Crystal  Space group  Functional  Average bond length from La to its 8 closest atoms [angstrom]
monoclinic La$_2$NbO$_8$Ta  C2  DFT-HSE06  2.504